First-principles data

With r2SCAN, we obtain for orthorhombic Sr<sub>3</sub>Ti<sub>3</sub>O<sub>8</sub> [Pmmm, no. 47] a heat of formation of -3.3 eV/atom.

Calculations on trigonal ZrNb<sub>8</sub> [P-31m, no. 162] with r2SCAN yield an average volume per atom of 19 Å3/atom.

Calculations on tetragonal CuGa<sub>2</sub>AsSe<sub>2</sub> [I-4m2, no. 119] with HSE06 yield a κ<sub>L</sub> along a at 300 K (HSE06, BTE) of 9.78 W/(m·K), a b-axis lattice thermal conductivity at 300 K (HSE06, phonon BTE) of 9.78 W/(m·K), a κ<sub>L</sub> along c at 300 K (HSE06, phonon BTE) of 6.28 W/(m·K), a mean free path above which phonons carry half of the heat at 300 K (Boltzmann transport, HSE06) of 123.9 nm, a mean lattice contribution to the thermal conductivity at 300 K with all elements monoisotopic (Boltzmann equation, HSE06) of 8.73 W/(m·K) and a 4ph share of heat-carrying phonon scattering at T = 300 K in HSE06 of 14 %.

Calculations on tetragonal BaAl<sub>2</sub>Ge<sub>2</sub>(001) [I4/mmm, no. 139] with PBEsol yield a work function Φ of 1.9 eV.

With r2SCAN+D4, we obtain for Si3C2S2 [P-4m2] a signed distance to the hull of all other phases (positive above) of 90 meV/atom.

Calculations on orthorhombic Ti<sub>4</sub>BN<sub>2</sub> [Cmcm, no. 63] with isotropic Eliashberg theory in r2SCAN yield a T<sub>c</sub> (iso. Eliashberg, r2SCAN) of 0.0 K.

With PBEsol, we obtain for orthorhombic Rb<sub>3</sub>Cu<sub>5</sub>Se<sub>5</sub> [C222<sub>1</sub>, no. 20] a rigidity modulus of 12 GPa and a Young's modulus of 31 GPa.

Calculations on monoclinic Zr<sub>2</sub>TeO<sub>6</sub> [P2<sub>1</sub>/c, no. 14] with r2SCAN+D4 yield a lowest Γ-point optical vibrational wavenumber of 51 cm-1, a highest Γ-point phonon frequency including LO–TO splitting of 815 cm-1 and a static dielectric constant perpendicular to the layers of 22.05.

With r2SCAN+rVV10, we obtain for the (0001) surface of LaSbTe3 [R3m] a surface energy of 0.2 J/m^2.

Calculations on cubic V<sub>5</sub>Mn<sub>7</sub>Fe<sub>4</sub> [P-43m, no. 215] with r2SCAN yield a heat of formation of -0.1 eV/atom.

With r2SCAN+rVV10, we obtain for trigonal SnMoO<sub>2</sub>S<sub>2</sub> [P3m1, no. 156] a heat of formation of -1.4 eV/atom.

With r2SCAN, we obtain for BeCP2 [I-42d] (temperature: 300) a lattice thermal conductivity along the most conductive direction at 300 K (BTE, r2SCAN) of 145.71 W/(m·K), a mean κ<sub>lat</sub> at 300 K with no phonon–isotope scattering (r2SCAN phonon BTE) of 143.20 W/(m·K), a fractional four-phonon contribution to the inverse lifetime of heat-carrying phonons at 300 K from Boltzmann transport theory at the r2SCAN level of 2.6 %, a MFP below which phonons contribute 50% of κ<sub>lat</sub> at 300 K (r²SCAN, BTE) of 346.4 nm, a lattice thermal conductivity κ<sub>a</sub> at 300 K from r2SCAN BTE calculations of 141.70 W/(m·K) and a lattice thermal conductivity along the b axis at 300 K (BTE, r2SCAN) of 141.70 W/(m·K).